Formula; Space group; System; Method; Result
inverse perovskite AlTi₃N; -; -; r²SCAN; volume 13.9 Å³/atom
PtNiW; Ama2, orthorhombic; -; r²SCAN; bulk modulus 296 GPa
Ta₃CdHgTl₃O₁₄; C2/c, monoclinic; -; G0W0 from r2SCAN; theoretical band gap by G0W0 1.93 eV
LaSF; P6₃/mmc, hexagonal; -; r²SCAN; magnetic moment 0.00 μB/atom
Zr₇CuLi₁₃N₁₄; P3, trigonal; neutral missing nitrogen atom, N-rich; r²SCAN; formation energy 3.79 eV
ZnMg₃O₄; Cmmm, orthorhombic; put: acceptor, on: cation, density: 19, kelvin: 700, level: hse06-edges; py-sc-fermi, on r2SCAN's energies with HSE06's band edges; "log10 of the free holes per cm³ at 700 K 14.3; Fermi level at 700 K, above the valence-band top 1.04 eV"
NiCu₂Si; P4/nmm, tetragonal; (102) surface plane, no spin; r²SCAN; surface energy 1.64 J/m2
Ca3Mg3Te2O12; R3; -; r2SCAN+rVV10; magnetic moment 0.00 μB/atom